{"compound": "NH2- and H-passivated Si(100)-(2×1) with one of each on every dimer and the NH2 groups lined up on a single side of the row", "system": "reaction N-H* + Ru(EtCp)2 → N-Ru(EtCp)* + EtCpH (Ru(EtCp)2 = bis(ethylcyclopentadienyl)ruthenium) at a full inhibitor layer of butanethiol (bound by BuSH + NH2* → C4H9S* + NH3; 3.4 per nm²), less one molecule per cell,, 1.18 nm² cell", "method": "optB88-vdW//r2SCAN+rVV10", "remark": "not checked against measurements", "ETS − E(separated reactants) [eV]": 1.84, "adsorbed-product state energy with respect to the isolated reactants [eV]": 1.11, "energy of the separated products relative to the separated reactants [eV]": 1.41}